Task: estimate the r2SCAN meta-GGA result for 2H-CdSe (P6₃mc) with In substituting for 1.39% of the Cd, 2.4×10²⁰ cm⁻³ (without spin-orbit coupling, r2SCAN+rVV10 cell size and shape kept as before doping, periodically spaced neutral dopants) (remark: the same calculation in HSE06 missed its lab check).
Answer: theoretical change in Eg on adding as many electrons to the undoped host in jellium -0.007 eV, optical gap widening in a charged cell of the undoped host with as many extra electrons and a uniform positive background 0.900 eV, optical effective mass for the same electron doping modelled by a uniform neutralising background instead of dopants 0.260 m0 and unscreened ħω_p (undoped host, same electron count, jellium background) 1.14 eV